DFT results

HgCd4SeTe4 in P1 by hybrid DFT (HSE06) (remark: doubtful: it includes the strain energy of another functional's geometry) → ΔH_mix relative to Cd5SeTe4 (I-4) and Hg5SeTe4 (I-4) 3.250 meV per atom
Cd2Hg3SeTe4 in C2 by DFT-LDA (remark: doubtful: it includes the strain energy of another functional's geometry) → ΔH_mix relative to Cd5SeTe4 (I-4) and Hg5SeTe4 (I-4) 0.555 meV per atom